compound & case & functional & remark & O 1s core-level binding energy shift relative to the O average in the defect-free film [eV] \\
\hline
amorphous oxide of Ga and Zn in the atomic ratio 1:1 & O atom (neighbours Ga at 1.87 Å (which has 4 O), Zn at 1.90 Å (3 O), Zn at 1.97 Å (4 O), Zn at 2.15 Å (4 O); 2.75 Å from the defect) at an O vacancy (charge +2; the missing O was bonded to 4 Zn; nearest metals Zn at 2.3 Å, Zn at 2.5 Å, Zn at 2.7 Å, Zn at 2.7 Å and Ga at 3.3 Å) & HSE06 ΔSCF on r2SCAN geometries & not checked against measurements; a learned potential made the glass; without the cell's charged background, about 0.2 eV higher per unit of positive charge & 0.67 \\